Computed values

When P incorporated on the Te sublattice in zinc-blende cadmium telluride (F-43m) is calculated with DD-RSH-CAM, the distance from the P atom to its nearest neighbour, Te (charge +1) is 2.55 Å, the displacement of the P atom from the lattice site (charge +1) is 1.04 Å, the distance from the P atom to its nearest neighbour, Cd (charge 0) is 2.51 Å and the displacement of the P atom from the lattice site (charge 0) is 0.02 Å.